Computed values

When the (0 0 1) facet of copper cadmium indium selenide (CuCd2InSe4) [I-42m, tetragonal] is calculated with r²SCAN+rVV10, the surface energy is 0.63 J/m2.
We ran r2SCAN on La2Rh2Au intermetallic [Cmmm, orthorhombic] and found that its shear modulus is 17 GPa and its Young's modulus is 47 GPa.